According to SCAN, Zr-site Sn (Sn_{Zr}) (site 2 of 2) in ordered Hf₀.₂₅Zr₀.₇₅N in #166 (substituted fraction x = 1/12) (remark: doubtful: it includes the strain energy of another functional's geometry) has a ΔE_sub of 7.0 eV.

According to GGA-PBEsol, Si-site Ga (Ga_{Si}) in malayaite (CaSnSiO₅) (substituted fraction x = 1/4) has a ΔE_sub of 5.5 eV.

According to vdW-DF2, C substituting for P (site 1 of 2) in BP in P3m1 (1 in 18) (remark: doubtful: it includes the strain energy of another functional's geometry) has a ΔE_sub of 1.1 eV.

At the DFT-LDA level, Ga-site Ge (Ge_{Ga}) in GaP in #156 (substituted fraction x = 1/18) (remark: doubtful: it includes the strain energy of another functional's geometry) shows a ΔE_sub of 1.4 eV.

At the PET-OMat-S (machine-learned potential) level, Sn-site Ga (Ga_{Sn}) (site 2 of 2) in NaBiSn₂O₆ in #146 (substituted fraction x = 1/6) shows a ΔE_sub of 1.0 eV.

At the DFT-LDA level, Hg-site Li (Li_{Hg}) in ordered Cd₀.₅Hg₀.₅Te in #160 (substituted fraction x = 1/7) (remark: doubtful) shows a ΔE_sub of -0.9 eV.

At the GGA-PBEsol level, Pb-site Sb (Sb_{Pb}) (site 1 of 3) in PbGe in #156 (substituted fraction x = 1/12) shows a ΔE_sub of 0.4 eV.

At the optB88-vdW level, Na-site Al (Al_{Na}) in B1 NaH (substituted fraction x = 1/16) (remark: doubtful: it includes the strain energy of another functional's geometry) shows a ΔE_sub of 2.3 eV.

According to SCAN, Ge-site In (In_{Ge}) (4-fold site) in ordered Ge₁.₅Si₁.₅N₄ in #44 (substituted fraction x = 1/6) (remark: doubtful: it includes the strain energy of another functional's geometry) has a ΔE_sub of 2.8 eV.

At the PET-MAD-S 1.6 (machine-learned potential) level, Sn substituting for Hf (next to 6 N) in Hf4CN3 in Pm-3m (1 in 16) shows a ΔE_sub of 5.6 eV.

According to GGA-PBEsol, N-site C (C_{N}) (site 2 of 4) in YScAl₄N₆ in #8 (substituted fraction x = 1/18) has a ΔE_sub of 4.7 eV.

At the MACE-MPA-0 (machine-learned potential) level, Si substituting for N (next to 4 Sc and 2 Y) in YSc3AlN5 in Cm (1 in 15) shows a ΔE_sub of 5.3 eV.

At the r2SCAN meta-GGA level, In-site Mg (Mg_{In}) in Sc₂InN₃ in #164 (substituted fraction x = 1/8) shows a ΔE_sub of -1.1 eV.

At the PET-MAD-S 1.6 (machine-learned potential) level, Sn-site Al (Al_{Sn}) in ordered Sn₀.₂Si₀.₈C in #156 (substituted fraction x = 1/4) shows a ΔE_sub of -2.4 eV.

At the GGA-PBEsol level, Sn-site Bi (Bi_{Sn}) in Cu₂FeSnS₄ in #42 (substituted fraction x = 1/4) shows a ΔE_sub of 0.8 eV.

At the rev-vdW-DF2 level, Cl-site P (P_{Cl}) in ZrCl₃ in #193 (substituted fraction x = 1/18) shows a ΔE_sub of 2.4 eV.

At the GGA-PBE level, Sn-site Pb (Pb_{Sn}) in ζ′-Au₅Sn (substituted fraction x = 1/4) (remark: doubtful: it includes the strain energy of another functional's geometry) shows a ΔE_sub of 0.5 eV.

At the MACE-MPA-0 (machine-learned potential) level, Zr-site Nb (Nb_{Zr}) in Ba₂ZrSnO₆ in #123 (substituted fraction x = 1/4) shows a ΔE_sub of 1.4 eV.

According to PET-MAD-S 1.6 (machine-learned potential), Si-site Ge (Ge_{Si}) in B20 CoSi in #198 (substituted fraction x = 1/16) has a ΔE_sub of 1.1 eV.

According to GGA-PBE, O-site F (F_{O}) in alpha-quartz SiO₂ in #152 (substituted fraction x = 1/18) has a ΔE_sub of 2.9 eV.

At the SevenNet-l3i5 (machine-learned potential) level, Ge-site Ga (Ga_{Ge}) in scheelite HfGeO₄ (substituted fraction x = 1/4) shows a ΔE_sub of 1.2 eV.

At the GGA-PBE level, Mo-site Nb (Nb_{Mo}) in TaMoCo₆ in #123 (substituted fraction x = 1/4) shows a ΔE_sub of -0.6 eV.

At the r2SCAN meta-GGA level, Al-site Sn (Sn_{Al}) (next to 1 Bi and 3 Sb) in Al₃GaSb₃Bi in #25 (substituted fraction x = 1/12) (remark: doubtful) shows a ΔE_sub of 1.0 eV.

According to PBE+D3(BJ), Mg-site Cu (Cu_{Mg}) in ilmenite-type MgSnO₃ in #148 (substituted fraction x = 1/8) (remark: doubtful: it includes the strain energy of another functional's geometry) has a ΔE_sub of 5.6 eV.

At the r2SCAN+rVV10 level, Zn-site Ga (Ga_{Zn}) in Zn₃Al₂S₆ in #146 (substituted fraction x = 1/9) (remark: doubtful: it includes the strain energy of another functional's geometry) shows a ΔE_sub of 1.8 eV.

At the PBE+D3(BJ) level, Sn substituting for Al in InAlS3 in R-3 (1 in 6) (remark: doubtful: it includes the strain energy of another functional's geometry) shows a ΔE_sub of 2.4 eV.

At the PET-OMat-S (machine-learned potential) level, a substitutional Fe impurity (Fe_{Cr}) in bcc Cr (substituted fraction x = 1/32) shows a ΔE_sub of 0.5 eV.

According to PET-OMat-S (machine-learned potential), Si-site Mg (Mg_{Si}) (site 9 of 11) in GeSi₁₁ in #156 (substituted fraction x = 1/44) has a ΔE_sub of 2.1 eV.

According to GGA-PBEsol, Ti-site Sb (Sb_{Ti}) in Pb₃ZrTi₂O₉ in #35 (substituted fraction x = 1/4) (remark: doubtful: it includes the strain energy of another functional's geometry) has a ΔE_sub of 7.3 eV.

At the PBE+D3(BJ) level, In-site Hg (Hg_{In}) in InGa₃Se₃S in #156 (substituted fraction x = 1/4) shows a ΔE_sub of 1.3 eV.

According to GGA-PBE, B-site Ge (Ge_{B}) in NaMgBO₃ in #15 (substituted fraction x = 1/6) has a ΔE_sub of 4.6 eV.

According to r2SCAN meta-GGA, Zr-site Hf (Hf_{Zr}) in MgCu2-type ZrV₂ (substituted fraction x = 1/8) has a ΔE_sub of -0.1 eV.